In₇Bi₂ [P3̄1m, no. 162] by r2SCAN (remark: doubtful) -> density of states within about 0.2 eV of the Fermi energy 0.466 states/eV per atom
Fe₂Cu₄SeS₃ [Cm, no. 8] by r²SCAN+rVV10 -> density of states within about 0.2 eV of the Fermi energy 0.424 states/eV per atom
AlAsS2 [P2/c], at 3 GPa by LDA -> density of states within about 0.2 eV of the Fermi energy 0.160 states/eV per atom
Ti₃SiC [Cmcm, no. 63] by HSE06 -> density of states within about 0.2 eV of the Fermi energy 0.454 states/eV per atom, shear modulus (VRH average) 122.8 GPa, Young's modulus (Voigt–Reuss–Hill average) 301.1 GPa, Poisson's ratio (Voigt–Reuss–Hill average) 0.226, speed of sound (longitudinal, polycrystalline) 8.702 km s⁻¹, isotropic aggregate VS 5.177 km s⁻¹